DFT results

Q: What does r2SCAN give for Ir2 La2 Y1 (P4/mbm)?
A: The shear modulus of elasticity is 18.8 GPa, the tensile modulus is 52.1 GPa, the lateral contraction ratio ν is 0.39, the D$_{calc}$ is 9.91 g cm⁻³, the bulk modulus −V(∂P/∂V) is 79.3 GPa and the universal anisotropy is 0.83.

Task: estimate the r2SCAN result for Au1 Pd1 S2 (R$\bar{3}$m).
Answer: shear modulus of elasticity 12.6 GPa, tensile modulus 36.0 GPa, lateral contraction ratio ν 0.43, D$_{calc}$ 7.59 g cm⁻³, bulk modulus −V(∂P/∂V) 70.8 GPa and universal anisotropy 22

Task: estimate the r2SCAN+U result for Ni6PdO8 (Fm-3m).
Answer: shear modulus of elasticity 89.9 GPa, tensile modulus 231 GPa, lateral contraction ratio ν 0.29, D$_{calc}$ 6.60 g cm⁻³, bulk modulus −V(∂P/∂V) 180 GPa and universal anisotropy 0.08

Task: estimate the r2SCAN result for Ca2 Cl2 Hg1 O2 (C2/m).
Answer: shear modulus of elasticity 19.7 GPa, tensile modulus 52.2 GPa, lateral contraction ratio ν 0.32, D$_{calc}$ 4.39 g cm⁻³, bulk modulus −V(∂P/∂V) 45.9 GPa and universal anisotropy 2.3